1. Bi interstitial in hydrogenated amorphous silicon nitride (a-SiN:H, 20 at.% H), in the +2 charge state, mean over the most stable site of each cell: r²SCAN (remark: this method missed its lab check; the glass is a bond-switching model; the guest binds to a flaw of the glass in some cells) distance from Bi to its nearest neighbor 2.34 Å